Calculations on the initial uptake of trichloro(cyclopentadienyl)hafnium after the inhibitor acetic acid (100 Pa; a layer with a one-molecule gap in each cell wherever it stays) on clean W(110) vs. a-Si3N4, σ(NH2) = 4.3 nm⁻², σ(NH) = 4.3 nm⁻² (p_precursor = 10 Pa) with transition-state theory on rev-vdW-DF2//r2SCAN+rVV10 (no better than guessing on published processes) (remark: this method missed its lab check on sticking probabilities; first steps on ideal surfaces, not a film's selectivity; one patch of a glass that a learned potential made; the limits are for a further step that takes 1 s or no time; the slab has a lower form; this approach missed its lab check on selectivity; uptake on Si3N4 may be too low; uptake on W(110) is rough) yield a lower limit of log_10[R_uptake(W(110))/R_uptake(Si3N4)] at 150 °C of -23.7, a lower limit of log_10[R_uptake(W(110))/R_uptake(Si3N4)] at 250 °C of -21.4, a lower limit of log_10[R_uptake(W(110))/R_uptake(Si3N4)] at 350 °C of -19.9, an upper bound for the uptake rate on W(110) relative to that on Si3N4, as log10, at 150 °C of -18.3, an upper bound for the uptake rate on W(110) relative to that on Si3N4, as log10, at 250 °C of -14.6 and an upper bound for the uptake rate on W(110) relative to that on Si3N4, as log10, at 350 °C of -12.0.